According to r2SCAN, orthorhombic MoNiB [#62] has an absorption of a small sphere in water (400 to 700 nm) of 10 μm²/μm³ and an absorption of a small sphere in water (700 to 1350 nm) of 3.4 μm²/μm³.